{"compound": "diamond cubic Si", "system": "complex of a substitutional Zn dopant and a substitutional Sb dopant, charge 0, spin 1/2, about Cs symmetry, nucleus: Zn with 3 Si at 2.32 to 2.40 Å and 1 Sb at 2.57 Å, part of the defect, 2.39 Å from the atom with the most spin", "method": "DD-PBE0 on HSE06 geometries", "remark": "probably depends on the cell's size; the isotropic part lacks core polarization", "isotropic hyperfine coupling constant of ⁶⁷Zn [MHz]": -13.6, "⁶⁷Zn dipolar hyperfine coupling T (A∥ = a_iso + 2T) [MHz]": 9.03}
{"compound": "ZnGaInO₄", "space_group": "P2/m", "system": "complex of an In-site vacancy and a Hf substitutional on In, Ga and Zn ordered in rows, charge -1, spin 1/2, on the In site with 6 O at a mean 2.19 Å and the In site with 6 O at a mean 2.19 Å, about C1 symmetry, nucleus: Zn with 5 O at 1.97 to 2.20 Å, 2.02 Å from the atom with the most spin", "method": "hybrid DFT (HSE06)", "remark": "the isotropic part lacks core polarization", "isotropic hyperfine coupling constant of ⁶⁷Zn [MHz]": -17.7, "⁶⁷Zn dipolar hyperfine coupling T (A∥ = a_iso + 2T) [MHz]": 1.96}
{"compound": "wurtzite ZnO", "space_group": "P6₃mc", "system": "complex of a N substitutional on O and a Cu substitutional on Zn, charge +2, spin 1, about Cs symmetry, nucleus: Zn with 3 O at 1.95 Å and 1 N at 2.13 Å, 2.13 Å from the atom with the most spin", "method": "DD-PBE0 on HSE06 geometries", "remark": "the isotropic part lacks core polarization", "isotropic hyperfine coupling constant of ⁶⁷Zn [MHz]": 4.75, "⁶⁷Zn dipolar hyperfine coupling T (A∥ = a_iso + 2T) [MHz]": 1.19}